Computed values

## amorphous Si$_{3}$N$_{4}$ functionalized with NH$_{2}$ (4.3/nm²) and NH (4.3/nm²), etch step (*N)3SiF + HF(g) → (*N)2SiF2 + *NH (HF breaking the Si-N back bond), fourfold-coordinated Si, initially 1.60 Å from F and 1.73/1.76/1.78 Å from its N neighbors, 1.78 Å bond dissociates, 1.16 nm² simulation cell
r²SCAN+rVV10 results
remark: one patch of a glass that a learned potential made; one site of one small amorphous model; the surface is metastable, as it has a lower form
Hirshfeld charge of the reacting Si atom (at the transition state): 0.52 e
Hirshfeld charge of the reacting F atom (at the transition state): -0.24 e
Hirshfeld charge of the reacting H atom (at the transition state): 0.07 e